Simulation summary

cubic BN was studied in PET-OMAD-S (machine-learned potential) (remark: doubtful: it includes the strain energy of another functional's geometry), where its enthalpy of formation equals -1.39 eV/atom. Measurements on it find a formation enthalpy of -266.8 kJ/mol (cubic (c-BN), 298 K, fluorine combustion calorimetry).

Ba2PTaO6 (space group P4/mmm) was studied in PBEsol, where its enthalpy of formation equals -2.58 eV/atom.

Within WC, Hf2Ti5N7 (space group C2/m) (C2/m ordering, 43% unlike pairs) (remark: doubtful: it includes the strain energy of another functional's geometry) is found to have an enthalpy of formation of -1.92 eV/atom.

W3MoIr2Cu2 (space group Pm) was studied in PBEsol, where its enthalpy of formation equals 0.05 eV/atom.